Simulation summary

Q: What does PBE+U give for AsEuZn (P2_13)?
A: The formation energy is -0.62 eV per atom.

Q: What does DFT (LDA) give for zirconium titanate (I-4m2) (+1% biaxial strain in the (001) plane)?
A: The average electronic part of the relative permittivity is 5.641, the polarization-averaged long-wavelength refractive index is 2.375 and the refractive index difference n_e − n_o is -0.152.
When ZrTiO4 (Pbcn) is measured, the refractive index is 2.2 (film, at 500 nm).

Q: What does SevenNet-l3i5 (machine-learned potential) give for Al5Sb4As (R3m)?
A: The formation energy is -0.22 eV per atom.

Task: estimate the PET-OMAD-S (machine-learned potential) result for hafnium zirconate (Pmmn) (-1.5% biaxial strain in the (001) plane).
Answer: E(ε) − E(0) 8.759 meV atom⁻¹ and average in-plane normal stress (+ tensile, − compressive) -8.753 GPa